DFT results

| Crystal | Space group | Theory | Result | experiment |
|---|---|---|---|---|
| AlB3N2Sb2 | P3m1 | rev-vdW-DF2 | DOS within ~0.2 eV of E$_{F}$ 0.228 states/eV per atom | - |
| 2H-CuGaO$_{2}$ | - | GW (G0W0 from PBEsol) | computed VBM–CBM gap 2.15 eV | CuGaO2 (delafossite): optical gap = 3.6 eV (direct absorption edge) |